Computed values

Pca2_1 HfO2:(Gd,Ti) with 6.25% Gd and 3.12% Ti on the cation sublattice and 1.56% charge-compensating V_O on the O sublattice, stress-free, one SQS (Hf29Gd2TiO63), homogeneous switching, polar layers become spacers and spacers become polar; r2SCAN+rVV10 (remark: not checked against measurements; another path to the same state is lower); switching barrier: 87.1 meV per formula unit
IGZO in P2/m, #10, N–Al complex (N_O–Al_Ga), Ga and Zn ordered in rows, charge +2, spin 1/2, on the O site with 2 Ga and 2 Zn at a mean 1.99 Å, about Cs symmetry, nucleus: N with 1 O at 1.37 Å, 1 Al at 1.85 Å and 2 Zn at 2.11 to 2.12 Å, part of the defect and with the most spin; DD-PBE0 on HSE06 geometries; isotropic ¹⁴N hyperfine coupling a: 17.6 MHz; axial ¹⁴N hyperfine coupling b (A∥ = a + 2b): 28.2 MHz; quadrupole coupling eQVzz/h of ¹⁴N: -6.44 MHz; net spin on the atom (in its Voronoi cell): 0.520 electrons
β-Si3N4(0001) with 6.0 NH2 and 6.0 NH per nm², reaction N-SiH3* + NH2 → N-SiH2* + NH3 (hydrogen abstraction by a radical; following N-H* + SiH3(NiPr2) → N-SiH3* + HNiPr2; the grafted Si is bonded to one NH of the surface), 1.50 nm² cell; rev-vdW-DF2//r2SCAN+rVV10 (remark: not checked against measurements); reaction energy (from the separated reactants to the separated products): -1.03 eV; reaction energy (from the separated reactants to the adsorbed products, before desorption): -1.22 eV; desorption energy of the gaseous product: 0.19 eV
amorphous In-Ga-Zn-O (In:Ga:Zn = 1:1:2), O atom (bonded to 2 In and 2 Zn at 2.05 to 2.35 Å), non-defective cell, melt-quench realization 6; r2SCAN with semicore states (remark: such values missed their lab check; a learned potential made the glass); quadrupole coupling C_Q of ¹⁷O: -3.99 MHz
hydroxylated m-HfO2(-111) with terminal and bridging OH coverages of 2.3 and 2.3 nm⁻², surface Hf atom (bonded to 6 O, and to O of the adsorbate; 1.8 Å below the adsorbate-free surface's top heavy atom) beside intact adsorbed CO2, adsorption density 0.76 nm⁻²; HSE06 ΔSCF on r2SCAN+rVV10 geometries (remark: its lab check passed, but had no case like this; at best metastable, as a reacted form is lower; less sure for a transition metal in a compound); core-level Hf 4f7/2 binding-energy shift (relative to the substrate's own line): 0.23 eV
amorphous ternary oxide containing indium and zinc in a mole ratio of 1 to 3, Zn atom (bonded to 5 O; 3.24 Å from the defect) at an O vacancy (charge +2; the missing O was bonded to 2 In and 2 Zn; nearest metals In at 2.1 Å, Zn at 2.6 Å, Zn at 2.6 Å, In at 2.7 Å and Zn at 3.2 Å); LAK on r2SCAN geometries (remark: such values missed their lab check; a learned potential made the glass; includes a lasting rearrangement of the glass); quadrupole coupling C_Q of ⁶⁷Zn: 24.0 MHz
intermediate in the aqueous cleavage of the Ga-O bond of [Ga(OH)3-OSi(OH)3]⁻ (a cluster model of a silicate of Ga) by F⁻, 3 further explicit waters, etchant at 1 mol/L, a path on which the metal first binds the new group; at this point: with the bond whole and a new group other than water on the metal; B3LYP-D4/C-PCM (remark: continuum solvation is poor at so high a charge); Ga-O distance (bond to the leaving group): 1.912 Å; Ga-F distance (new bond): 2.075 Å; angle between the new bond and the bond to the leaving group: 89 degrees
formation of Ti(OH)3(OP(O)(OH)2) and Si(OH)4 from Ti(OH)3(OSi(OH)3) and H3PO4 in water, 1 M in pure H2O, no dissociation, no explicit solvent waters; r2SCAN-D4/SMD//B3LYP-D4 (remark: checked against only a few measurements); Gibbs energy of reaction at 25 °C: -8.0 kJ/mol
5-cation-layer free-standing (111) slab of cubic P-43m ZrO2, NH substituted for O on both faces, 2 per face per 45 Å² cell; PBEsol on r2SCAN+rVV10 geometries (remark: not checked against measurements); energy of the crystal that it was cut from relative to the bulk monoclinic (P21/c) phase: 100.1 meV per cation
CrB-type scandium monosilicide, after r2SCAN structural relaxation, unit cell with c < a < b; r2SCAN meta-GGA; mean Fermi velocity: 4.91 ×10⁵ m/s
wurtzite AlN with Mg on 25% of the cation sites and Ta on 12.5% of the cation sites, (0001) film at -3% biaxial strain, one quasi-random Al30Mg12Ta6N48 cell; DFT-LDA (remark: the same calculation in r2SCAN+rVV10 missed its lab check); optical permittivity perpendicular to c: 5.14; optical permittivity along c: 5.56
gas-phase dissociative ionization e⁻ + ZnHEt → ZnEt⁺ + H + 2 e⁻; r2SCAN-D4//ωB97X-D3(BJ) (remark: not checked against measurements); thermochemical threshold energy at 0 K: 10.31 eV
OH-terminated α-quartz SiO2(0001) (geminal silanols, 9.7 OH/nm²), etch step (*O)SiF3 + H2(g) → *OH + SiHF3(g) (H2 breaking the last Si-O back bond; once the site has reacted with 1 HF), simulation cell of 1.44 nm²; HSE06-D3(BJ)//r2SCAN+rVV10 with a ωB97M-V cluster correction (remark: not checked against measurements); adsorption energy before reaction (negative if bound): -0.10 eV; reaction energy (from the separated reactants to the separated products): 1.06 eV; reaction energy (from the separated reactants to the adsorbed products, before desorption): 0.65 eV; desorption energy of the gaseous product: 0.41 eV
amorphous In-Ga-Zn-O (In:Ga:Zn = 1:3:2), O atom (bonded to 2 Ga and 1 Zn; 2.43 Å from the defect) at an O vacancy (charge +2; the missing O was bonded to 2 In, 1 Ga and 1 Zn; nearest metals Ga at 2.1 Å, In at 2.3 Å, Zn at 2.5 Å, In at 2.7 Å and Ga at 3.6 Å); LAK on r2SCAN geometries (remark: such values missed their lab check; a learned potential made the glass; includes a lasting rearrangement of the glass); quadrupole coupling C_Q of ¹⁷O: 4.58 MHz
reaction [RhCl(PF3)2]2(g) → 2 Rh(s) + 4 PF3(g) + Cl2(g); optB88-vdW//rev-vdW-DF2 (remark: this method missed its lab check, putting depositions too far uphill); electronic reaction energy: 3.93 eV; reaction free energy with each gas at 1 bar (200 °C): 0.62 eV; reaction free energy with each gas at 1 bar (300 °C): 0.00 eV; reaction free energy with each gas at 1 bar (400 °C): -0.61 eV
the aqueous conversion of [Cu(C4H13N3)(H2O)]⁺ (tetrahedral, singlet, ligand bound by 3 amine N) to [Cu(C4H13N3)(H2O)]⁺ (T-shaped, singlet, ligand bound by 2 amine N), ligand, in any protonation state: diethylenetriamine; ωB97M-V/SMD//B3LYP-D4 with 12 explicit outer waters and a learned potential's vibrations (remark: not checked against measurements; unsure by about 10 kJ/mol); standard Gibbs energy change at 25 °C: 4.0 kJ/mol
polar orthorhombic (Pca21) Hf0.5Zr0.5O2 with Mg on 3.12% of the cation sites and compensating vacancies on 1.56% of the O sites, (111) film at +1% biaxial strain, one quasi-random Zr16Hf15MgO63 cell; r2SCAN+rVV10; effective coordination number of Mg: 5.4; mean bond length of Mg: 2.113 Å; effective coordination number of Hf: 6.7; mean bond length of Hf: 2.134 Å; effective coordination number of Zr: 6.6; mean bond length of Zr: 2.148 Å
bond scission in cyclo[C(C(C)(CH3))CHCHC(CH)CHCH]* that forms cyclo[C(C(C)(CH3))CHCHC(C)CHCH]* and an adatom of H on Ru(10-11); optB88-vdW//rev-vdW-DF2 (remark: the same calculation in rev-vdW-DF2 missed its lab check); activation barrier from the adsorbed reactant: 0.70 eV
solid Zr(C6H10NO2)2(OtBu)2 (C6H10NO2 has SMILES CC([O-])=CC(=O)N(C)C), molecular solid, C2/c, 2 f.u. per primitive cell, assumed isostructural with the titanium analogue; rev-vdW-DF2 (remark: this method missed its lab check on differences between like compounds; this functional's sublimation energies depend on the pseudopotentials); static sublimation energy (no vibrations): 156.0 kJ/mol; sublimation enthalpy at 298 K: 150.9 kJ/mol; energy to separate the crystal into unrelaxed molecules: 165.8 kJ/mol; energy change of a free molecule on relaxing from its shape in the crystal: -9.8 kJ/mol
substitutional nitrogen impurity (N_O) in an amorphous oxide of In and Zn in the atomic ratio 1:2, O site, originally CN = 3 with r(O–Zn) = 1.86, 1.90, 1.90 Å, EC − EF = 0, w.r.t. ½N2 and ½O2; HISS (remark: a learned potential made the glass; not checked against measurements, and a related check on crystals missed; a single hole may be bound too weakly; one site in one model); formation energy (charge 0): 4.59 eV
hydroxylated TiO2 (anatase) (001), 4.7 terminal OH/nm^2, reaction O-H* + MoO2Cl2 → O-MoO2Cl* + HCl (first ligand exchange), A = 1.28 nm² per surface cell; rev-vdW-DF2//r2SCAN+rVV10 (remark: r2SCAN+rVV10 missed its lab check on barriers; a more strongly bound state lies off this path); activation barrier (from the adsorbed state): 0.54 eV; overall barrier (largest rise from any state to a later one, desorption included): 0.68 eV
LiSr2Ge3 in Fddd, #70, crystal structure from r²SCAN, cell edges a, b, c in order of increasing length; r2SCAN meta-GGA (remark: its Fermi surface is small, so slight doping could change this greatly); ballistic conductance per area (across the (001) plane): 0.0344 ×10¹⁵ S/m²; ballistic conductance per area (across the (100) plane): 0.0371 ×10¹⁵ S/m²; ballistic conductance per area (across the (010) plane): 0.0562 ×10¹⁵ S/m²; ballistic conductance per area (across the (110) plane): 0.0445 ×10¹⁵ S/m²; ballistic conductance per area (across the (101) plane): 0.0371 ×10¹⁵ S/m²; ballistic conductance per area (across the (011) plane): 0.0494 ×10¹⁵ S/m²
zinc blende Ge0.5Si0.5 in F-43m, #216, W substituting for Ge (W_Ge), each chemical potential set to the energy per atom of the pure element; rev-vdW-DF2 with HSE06 band edges (remark: not checked against measurements); formation energy with Fermi level in mid gap: 3.55 eV; most stable charge with Fermi level in mid gap: 0.00 e
Al(N(CH3)2)Br2* → AlBr2* + N(CH3)2* on the Al-terminated Al3Ti(110) surface; RPBE//rev-vdW-DF2 (remark: this method puts whole depositions too far uphill); reaction energy (each species adsorbed separately): 0.12 eV